{"formula": "NiPd₄Pt₃Si₈", "sg": "Pm, no. 6", "case": "at 3 GPa", "xc": "DFT (LDA)", "lattice constant a [Å]": 5.465, "length of lattice vector b [Å]": 3.466, "cell parameter along the c axis [Å]": 11.79, "density ρ [g/cm3]": 9.624, "average nearest-neighbor distance ⟨d_NN⟩ [Å]": 2.378, "min. Ni–1NN distance [Å]": 2.313}